DFT results

Formula & Space group & Case & Functional & Remark & Result \\
\hline
Rb3PtO4 & I4/mmm & - & HSE12s & doubtful: the run may have ended in a false, metastable or unconverged electronic or spin state & average DOS within approximately ±0.4 eV of the Fermi level 0.648 states/eV per atom \\
Pt2Co3Ni2Al7 & P2/m & - & r²SCAN & - & ΔH_f -0.74 eV per atom \\
Ca2CdI6 & P-31m & - & MACE-MPA-0+D3(BJ) (machine-learned potential) & - & B_0 13 GPa \\
CdSnZn2Te4 & I-4 & In substituting for Cd, 1 in 4 & PBE0 & - & maximum site-projected spin moment 0.249 μB \\
Sr2AgGa3 & Fmmm & Si substituting for Ga (site 1 of 2), 1 in 18 & r²SCAN & - & unit-cell edge length a 8.701 Å; lattice parameter b 9.044 Å; c-axis length 15.60 Å; mean dopant–neighbour distance over the 3 closest atoms 2.524 Å; relative change in volume per atom -0.410 % \\
monoclinic CdGa₄O₇ & C2/c, #15 & nickel on the gallium site (NiGa) (site 2 of 2), 1/8 substitution & r²SCAN & - & unit-cell edge length a 12.93 Å; lattice parameter b 9.085 Å; c-axis length 5.592 Å; mean dopant–neighbour distance over the 4 closest atoms 1.849 Å; relative change in volume per atom -0.018 % \\
tetragonal CaGaGeRh₂ & P4/nmm, #129 & (100) surface plane, 4.1 Å thick & GGA-PBEsol & - & E_vac − E_F 3.51 eV \\
tetragonal In₂ZnZr₃ & P4/mmm, #123 & (110) surface plane, 4.4 Å thick & HISS & - & E_vac − E_F 3.86 eV \\